{"compound": "Nb2WMo", "space_group": "Fm-3m", "system": "(110) surface, 9.0 Å film", "method": "BEEF-vdW", "DOS near EF (about ±0.2 eV) [states/eV per atom]": 0.924}
{"compound": "Au₄Nb", "system": "film with its surfaces parallel to the (0001) planes, thickness ≈ 12 Å, indexed as {111} in the underlying cubic cell, Ag substituted for the outermost Au", "method": "MGGAC", "DOS near EF (about ±0.2 eV) [states/eV per atom]": 0.484}
{"compound": "rhombohedral AlMo₄Nb₂Ti", "space_group": "R3̄m", "method": "PBEsol", "DOS near EF (about ±0.2 eV) [states/eV per atom]": 0.925, "polycrystalline shear modulus in the Voigt-Reuss-Hill approximation [GPa]": 62.30, "Young's modulus E in the Hill approximation [GPa]": 169.9, "C11 [GPa]": 292.1, "C12 [GPa]": 176.4, "C13 [GPa]": 151.3}
{"compound": "V₂Ti", "system": "film with its surfaces parallel to the (101̄0) planes, approximately 13 Å thick", "method": "optB88-vdW", "DOS near EF (about ±0.2 eV) [states/eV per atom]": 1.588}
{"compound": "rhombohedral Ga₂Ag₂Mg₂Ba", "space_group": "R3̄m", "method": "HISS", "DOS near EF (about ±0.2 eV) [states/eV per atom]": 0.438}
{"compound": "GaAg₆Au₅", "system": "film with its surfaces parallel to the (001) planes, ~12 Å slab cut parallel to the {110} planes of the tetragonal parent structure", "method": "WC", "remark": "doubtful", "DOS near EF (about ±0.2 eV) [states/eV per atom]": 0.339}
{"compound": "hexagonal ordered ScTe₀.₅Se₀.₅", "space_group": "P6̄m2", "method": "HSE06", "DOS near EF (about ±0.2 eV) [states/eV per atom]": 0.447, "mean magnitude of the group velocity on the Fermi surface [10⁵ m/s]": 3.927}
{"compound": "PtAu", "space_group": "P4/nmm", "system": "(101) surface, 10.6 Å film", "method": "r²SCAN", "DOS near EF (about ±0.2 eV) [states/eV per atom]": 0.685}
{"compound": "tetragonal Sn₃GaSc₂ (0 0 1) surface", "space_group": "I4₁/amd", "system": "15.1 Å thick film", "method": "LDA", "DOS near EF (about ±0.2 eV) [states/eV per atom]": 0.554}
{"compound": "tetragonal Ni₄CoSc₅ (1 1 0) surface", "space_group": "P4/mmm", "system": "4.4 Å thick film", "method": "PBEsol", "DOS near EF (about ±0.2 eV) [states/eV per atom]": 0.820, "largest single-site spin moment (m_max) [μB]": 0.000}
{"compound": "orthorhombic YB₂C (0 1 0) surface", "space_group": "Pbam", "system": "13.6 Å thick film", "method": "optB86b-vdW", "DOS near EF (about ±0.2 eV) [states/eV per atom]": 0.262}
{"compound": "AlNiLaMg", "system": "film with its surfaces parallel to the (110) planes, thickness t ≈ 8 Å (ordered-cell indices), In substitution at the outermost Al sites", "method": "PBEsol", "DOS near EF (about ±0.2 eV) [states/eV per atom]": 0.785}